First-principles data

According to r²SCAN, an AgN₂Nb(01-12) slab (R-3m) has a surface formation energy of 0.70 J/m².